monoclinic SiTeS [P21/c, monoclinic]
functional: r2SCANh
ΔE_f: -0.43 eV/atom

rhombohedral SrBi2Te4 [R-3m, rhombohedral], temperature: 600, bands: hse06, doping: 19
functional: Boltzmann transport with scattering in proportion to the density of states (r2SCAN's bands fitted to HSE06's, with spin-orbit coupling)
Seebeck coefficient at 600 K and an electron concentration of 10¹⁹ cm⁻³ (scattering rate proportional to the DOS): -130 μV/K
p-type Seebeck coefficient S (10¹⁹ cm⁻³, 600 K, DOS-proportional scattering): 99 μV/K

trigonal Lu2UO6 [P321, trigonal]
functional: DFT-HSE06
calculated smallest direct band-gap energy E_g,dir: 3.93 eV

tetragonal Ca5Hg3 [I4/mcm, tetragonal]
functional: DFT-r2SCAN
net magnetic moment μ: 0.00 μ_B/atom

tetragonal PrCr2Si2C (113) surface [P4/mmm, tetragonal]
functional: DFT-r2SCAN
surface energy σ: 1.58 J m-2

trigonal YGaTeO6 [P-31c, trigonal]
functional: DFT-r2SCAN
net magnetic moment μ: 0.00 μ_B/atom

cubic Lu2O3 [Ia-3, cubic]
functional: DFT-r2SCAN
compression modulus: 163 GPa
observed: bulk modulus = 138.96 GPa (Mn2O3 type, polycrystal, 293 K, isothermal, 96% dense, resonance)

cubic Sr3WO6 [Fm-3m, cubic]
functional: DFT-r2SCAN
mass density: 5.87 g/cm³
energy above the convex hull of competing phases: 145 meV per atom
crystal binding energy relative to isolated atoms: 5.89 eV/atom

hexagonal Y2PtSe [P63/mmc, hexagonal]
functional: DFT-r2SCAN
compression modulus: 82 GPa

K2Cu2ThS4 [C2/m]
functional: r2SCAN+rVV10
shear modulus: 23 GPa
Young's modulus: 59 GPa

Sn5Te6 [C2/m], temperature: 300
functional: DFT-HSE06
remark: without scattering by electrons; metallic, and in good metals electrons carry most of the heat; the lattice part leaves out scattering by electrons, so may be too high
phonon thermal conductivity in the direction of highest conductivity at 300 K from HSE06 Boltzmann transport calculations: 1.30 W/mK
orientation-averaged phonon thermal conductivity at 300 K excluding phonon-isotope scattering (BTE with the HSE06 hybrid functional): 1.04 W/mK
lattice thermal conductivity κ_a at 300 K (Boltzmann transport, HSE06 hybrid functional): 1.10 W/mK
κ_lat along the b axis at 300 K from the phonon Boltzmann equation in HSE06: 0.96 W/mK
lattice thermal conductivity along the c axis at 300 K (BTE, HSE06): 1.20 W/mK

monoclinic Cr3(PO4)2 [P21/c, monoclinic]
functional: r2SCAN+U
mass density: 3.75 g/cm³
energy above the convex hull of competing phases: 41 meV per atom

tetragonal InSn2BrCl4 [I4/mcm, tetragonal]
functional: DFT-r2SCAN
mass density: 3.96 g/cm³
energy above the convex hull of competing phases: 40 meV per atom
crystal binding energy relative to isolated atoms: 2.96 eV/atom

orthorhombic LaBO3
functional: AMSET without the carriers' screening of phonons (r2SCAN's bands fitted to HSE06's, with spin-orbit coupling)
n-type carrier mobility at 600 K computed with AMSET: 0.0 cm2/V·s
peak n-type thermoelectric power factor S²σ at 600 K from AMSET: 1.7 μW/(cm K²)
AMSET-predicted Seebeck coefficient α at 600 K for 10¹⁹ cm⁻³ electron doping: -553 μV/K
maximum figure of merit zT under electron doping at 600 K using an assumed lattice thermal conductivity: 0.10
AMSET-calculated n-type mobility at 600 K along the axis with the second-highest mobility: 0.0 cm2/V·s
1/τ_POP (electrons, pure crystal, 600 K): 967.0 per ps

ScNbO4 [C2/m]
functional: DFT-r2SCAN
volume per atom: 13.7 Å³/atom

tetragonal Ti4TaC4 [I4/m, tetragonal]
functional: the Boltzmann equation for a metal (r2SCAN, scaled by Ziman's formula, with PBEsol's spin-orbit correction)
ρ_ph(77 K) from Ziman's formula (r2SCAN, with any SOC correction): 2.89 μΩ-cm

orthorhombic Li2PtO2 [Immm, orthorhombic]
functional: r2SCAN's bands fitted to HSE06's (with spin-orbit coupling)
energy gap E_g of the band structure used, at the HSE06+SOC level: 3.48 eV

rock-salt TiN
functional: Meep, on r2SCAN
wire-grid polarizer extinction ratio at 365 nm: 10.8 dB
wire-grid transmittance T at λ = 365 nm: 72 %

monoclinic Gd2W4O15 [P21/c, monoclinic]
functional: r2SCAN+U
remark: without LO-TO splitting
highest Γ-point phonon frequency: 1008 cm-1

YbAgGe [P-62m]
functional: DFT-r2SCAN
mass density: 9.49 g/cm³
energy above the convex hull of competing phases: -18 meV per atom
crystal binding energy relative to isolated atoms: 3.49 eV/atom
DOS at the Fermi level: 1.73 per eV per atom
observed: density = 9.801 g/cm³ (ZrNiAl type, single crystal, 298 K, from room-temperature lattice constants)

double perovskite Ba2MnMoO6
functional: Boltzmann equation in r2SCAN+U
relative contribution of phonon coherences to the lattice thermal conductivity at 300 K (BTE, r2SCAN+U): 9.84 %
average frequency-normalised phonon broadening at 300 K from r2SCAN+U Boltzmann transport calculations: 2.89 %

La2MgTiO6 [P21/c]
functional: perturbation theory (r2SCAN+U)
ε_∞ (AMSET input): 4.8

half-Heusler TaRuSb
functional: r2SCAN with the gap of HSE06, with independent particles
highest principal refractive index n_max (λ → ∞): 4.02
Wemple–DiDomenico oscillator energy: 4.0 eV

rhombohedral YScO2 [R-3m, rhombohedral]
functional: DFT-r2SCAN
compression modulus: 123 GPa

Mg6Cd3In [P21/m]
functional: DFT-r2SCAN
rms electron velocity at the Fermi level: 8.65 10⁵ m/s
unscreened plasma frequency along a: 5.14 eV
plasma frequency ω_p along b: 5.78 eV
plasma frequency for light polarized along c: 5.36 eV

trigonal Ta4MoC4 [P3m1, trigonal], spin-orbit: if heavy
functional: the bands' velocities (r2SCAN, with PBEsol's spin-orbit correction)
Drude plasma energy at the r2SCAN level, with any correction for the spin-orbit interaction: 5.21 eV

MgTi3O [Cmcm]
functional: DFT-r2SCAN
ΔE_f: -1.07 eV/atom

rhombohedral CaMnF6 [R-3, rhombohedral]
functional: r2SCAN+U
volume per atom: 13.9 Å³/atom

CdGa4As4Se [R3m]
functional: DFT-HSE06
calculated electronic band gap: 1.06 eV

orthorhombic Ca3MgSe4 [Cmmm, orthorhombic]
functional: DFT-r2SCAN
volume per atom: 24.7 Å³/atom

KInSe2 [I-42d]
functional: HSE06+D3
ΔE_f: -1.02 eV/atom

hexagonal LaIr6B4 [P6/mmm, hexagonal]
functional: DFT-r2SCAN
mass density: 14.04 g/cm³
energy above the convex hull of competing phases: 20 meV per atom
crystal binding energy relative to isolated atoms: 7.02 eV/atom
DOS at the Fermi level: 0.24 per eV per atom